Simulation summary

* Ir₂Rh₃(010) slab in P2₁/m, 5.7 Å slab: TM (remark: doubtful: it includes the strain energy of another functional's geometry) surface energy 3.25 J/m²
* Ta₅Ru(100) slab in C2/m, 4.8 Å slab: MACE-MPA-0 (machine-learned potential) surface energy 2.90 J/m²
* Mg6PtAg2 in P-3m1, (10-10) surface, 16.2 Å film: MS-PBEl (remark: doubtful: it includes the strain energy of another functional's geometry) surface energy 0.95 J/m²
* Ca₃Sn(101̄1) slab in P6₃/mmc, 8.2 Å slab: SevenNet-l3i5 (machine-learned potential) surface energy 0.52 J/m²
* Hf₈Si(100) slab in I4/mmm, 13.9 Å slab: r2SCAN surface energy 2.04 J/m²
* Y₅Bi₄Se(100) slab in I4/m, 14.5 Å slab: HISS (remark: doubtful: it includes the strain energy of another functional's geometry) surface energy 0.75 J/m²
* La₆AlTe₂(101̄0) slab in P6̄2m, 14.9 Å slab: r2SCAN+D3(BJ)-ATM surface energy 0.77 J/m²
* Hf₂Se₃(010) slab in C2/c, 22.3 Å slab: HSE06 (remark: doubtful: it includes the strain energy of another functional's geometry) surface energy 0.59 J/m²